aqueous conversion of [Co(C6H6O7)(H2O)3]⁺ (octahedral, singlet, ligand bound by 1 alcohol OH and 2 carboxyl O, protonated at carboxyl O and coordinated alcohol O) to [Co(C6H6O7)(H2O)3]⁺ (octahedral, singlet, ligand bound by 1 alcohol O and 2 carboxyl O, protonated at carboxyl O ×2), ligand, in any protonation state: citrate by LC-ωPBE-D3(BJ)/SMD//B3LYP-D4 with no outer waters (remark: not checked against measurements; a species may have a lower form) → standard Gibbs energy difference (products − reactants) at 25 °C -5.5 kJ/mol